DFT results

With rev-vdW-DF2, we obtain for Fe2P2O7 (C2/m) a computed band-gap energy of 0.3 eV. With HSE06, we obtain for lanthanum platinum oxide (La$_2$PtO$_2$) (I4/mmm, tetragonal) a computed band-gap energy of 1.5 eV. Calculations on ordered Cd$_{0.5}$Hg$_{0.25}$Zn$_{0.25}$S (R3m, rhombohedral) with r2SCANh yield a computed band-gap energy of 1.6 eV. Calculations on In$_4$Al$_3$Sb$_4$As$_3$ (R3m, rhombohedral) with MS-B86bl yield a computed band-gap energy of 0.0 eV. With PBEsol+DMFT, we obtain for AgZnVS3O (P1) a computed band-gap energy of 0.7 eV. With r2SCAN, we obtain for ordered In$_{0.8}$Al$_{0.2}$Sb (I$\bar{4}$m2, tetragonal) (+1.5% shear strain between [110] and [001]) a computed band-gap energy of 0.3 eV. Experiment gives unstrained Li2O (Fm-3m) a band gap of 8.0 eV (single crystal). With PBEsol+D3(BJ), we obtain for lithium oxide (Li$_2$O) (P4$_2$/mnm, tetragonal) (+1.5% uniaxial strain along [100], other dimensions held) a computed band-gap energy of 3.5 eV. With N12-SX, we obtain for InBrCl$_2$ (P1, triclinic) a computed band-gap energy of 4.4 eV. With PBEsol+DMFT, we obtain for cobalt rhodium silver telluride (CoRhAg$_2$Te$_8$) (C2/m, monoclinic) a computed band-gap energy of 0.0 eV. With HSE06, we obtain for Mg$_3$SSe$_2$ (Immm, orthorhombic) (-1% biaxial strain in the (001) plane) a computed band-gap energy of 2.8 eV. Calculations on intermetallic LaAg$_2$Al$_2$ (I4/mmm, tetragonal) with OFR2 yield a computed band-gap energy of 0.0 eV. Calculations on intermetallic CdTi$_2$Mo (P4/mmm, tetragonal) (on the lattice of MgTi2Mo) with HSE06 yield a computed band-gap energy of 0.0 eV. Calculations on NaBaOH (P4/nmm, tetragonal) with sX-LDA yield a computed band-gap energy of 2.7 eV. Calculations on ZrPd2Mg (Fm-3m) with HSE06 yield a computed band-gap energy of 0.0 eV. Calculations on RbAgPo (P4/nmm, tetragonal) with PBEsol+D3(BJ)-ATM+SOC yield a computed band-gap energy of 0.0 eV. With HSE06, we obtain for BaZnCd (C2/m) (on the lattice of BaZnIn) a computed band-gap energy of 0.0 eV.